DFT results

When the etch step (*O)3SiF + H2O(g) → (*O)2SiF(OH) + *OH (H2O breaking the Si-O back bond) on (101) face of α-cristobalite SiO<sub>2</sub> carrying 4.9 NH<sub>2</sub> per nm² (1.63 nm² cell) is calculated with r2SCAN+rVV10 (remark: the surface is metastable, as it has a lower form; charges from the smooth valence density), the total Bader charge of the gas-derived atoms at the transition state is -0.12 e and the total Bader charge of the gas-derived atoms in the adsorbed product state is -0.14 e.

We ran r2SCAN+rVV10 on the reaction ZnEt2 → ZnEt* + Et* (dissociative adsorption) on bare monoclinic-phase HfO<sub>2</sub>(-111) (1.31 nm² cell) (remark: charges from the smooth valence density) and found that its total Bader charge of the atoms that came from the gas, at the transition state is 0.08 e and its total Bader charge of the atoms that came from the gas, with the products adsorbed is 0.09 e.

When the etch step PF3(g) → F (on 1 Si) + PF2 (on 1 N and 1 Si) (PF3 breaking its P-F bond) on bare (0001) surface of β-Si<sub>3</sub>N<sub>4</sub> (1.50 nm² cell) is calculated with r2SCAN+rVV10 (remark: the surface is metastable, as it has a lower form; charges from the smooth valence density), the total Bader charge of the gas-derived atoms in the adsorbed product state is -0.14 e.

We ran r2SCAN+rVV10 on the etch step HBr(g) → Br (on 1 Cu) + H (on 1 O), with the surface's Cu-Cu formed, and Cu-Cu parted (HBr splitting its H-Br bond, starting over Cu and O) on unpassivated Cu<sub>2</sub>O(111) surface (1.24 nm² cell) (remark: the surface is metastable, as it has a lower form; charges from the smooth valence density) and found that its total Bader charge of the gas-derived atoms in the adsorbed product state is 0.15 e.

When the etch step *GaF + HF(g) → *GaF-F + H (on 1 N) (HF splitting its H-F bond) on GaN(10-10) with all outermost Ga and N atoms singly capped by F and H respectively (0.99 nm² cell) is calculated with r2SCAN+rVV10 (remark: charges from the smooth valence density), the total Bader charge of the gas-derived atoms in the adsorbed product state is -0.33 e.

We ran r2SCAN+rVV10 on the etch step CF3I(g) → CF3 (on 1 O and 1 Ti) + I (on 1 Ti) (CF3I breaking its C-I bond) on bare anatase TiO2(101) (1.16 nm² cell) (remark: charges from the smooth valence density) and found that its total Bader charge of the gas-derived atoms at the transition state is -0.05 e and its total Bader charge of the gas-derived atoms in the adsorbed product state is 0.11 e.

When the etch step NF3(g) → 2 F (each on 1 Al) + NF (on 2 Al and 2 O), with the surface's Al-O formed, and Al-O parted (NF3 breaking its N-F bond) on clean a-Al<sub>2</sub>O<sub>3</sub> surface (1.11 nm² cell) is calculated with r2SCAN+rVV10 (remark: one patch of a glass that a learned potential made; charges from the smooth valence density), the total Bader charge of the gas-derived atoms at the transition state is -0.04 e and the total Bader charge of the gas-derived atoms in the adsorbed product state is -1.42 e.

When the reaction AsH2C(CH3)3(g) → AsHC(CH3)3* + H* (dissociative adsorption; AsHC(CH3)3 goes to the In atom and H to the P atom) at two top atoms that face each other across a trough (bare In and bare P) on clean InP(110) slab (1.47 nm² cell) is calculated with r2SCAN+rVV10 (remark: charges from the smooth valence density), the total Bader charge of the atoms that came from the gas, at the transition state is -0.09 e and the total Bader charge of the atoms that came from the gas, with the products adsorbed is -0.65 e.

When the reaction Zn(C2H5)2(g) → ZnC2H5* + C2H5* (dissociative adsorption; ZnC2H5 goes to the As atom and C2H5 to the Al atom) at two bonded surface atoms (bare Al and bare As) on clean AlAs(110) slab (1.36 nm² cell) is calculated with r2SCAN+rVV10 (remark: charges from the smooth valence density), the total Bader charge of the atoms that came from the gas, with the products adsorbed is -0.39 e.